WMoTe4, sheet by DFT (PBE) -> vacuum work function 4.41 eV
YCl, sheet by DFT (PBE) -> vacuum work function 4.86 eV
ordered Hf₀.₅Zr₀.₅SnSe₄, sheet, +2.4% in-plane uniaxial strain perpendicular to the shortest lattice vector, other dimensions fixed by DFT (PBE) -> vacuum work function 5.80 eV
FeSe, sheet, +1.6% biaxial strain in its plane by DFT (PBE) (remark: doubtful) -> vacuum work function 4.42 eV
NiO, sheet by hybrid DFT (HSE06) (remark: doubtful: this k-mesh is coarse for a metal) -> vacuum work function 5.20 eV
NbTeSe, sheet by DFT-LDA (remark: doubtful) -> vacuum work function 5.29 eV
CuO, sheet, cell parameters taken from SnO by MS2 -> vacuum work function 4.50 eV
TaS₂, sheet by DFT (r2SCAN) -> vacuum work function 6.08 eV
NbWTe4, sheet, +1% uniaxial strain along a shortest lattice vector by revPBE -> vacuum work function 4.79 eV
WVS₄, sheet by DFT (PBE) -> vacuum work function 5.83 eV
ordered HfS₀.₂₅Se₀.₂₅Te₁.₅, sheet by DFT (PBE) (remark: doubtful) -> vacuum work function 4.81 eV
VWS₂Se₂, sheet, +4% in-plane uniaxial strain perpendicular to the shortest lattice vector, other dimensions fixed by DFT (PBE) (remark: doubtful) -> vacuum work function 5.84 eV
WReTe4, sheet by DFT-LDA -> vacuum work function 4.69 eV
MoSnS₄, sheet by DFT (PBE) -> vacuum work function 5.76 eV
GaSb, sheet by DFT (PBE) -> vacuum work function 4.53 eV
Mo₃SnTe₈, sheet, in-plane strain: -1.2%, biaxial by PBE+D3(BJ) (remark: doubtful) -> vacuum work function 4.46 eV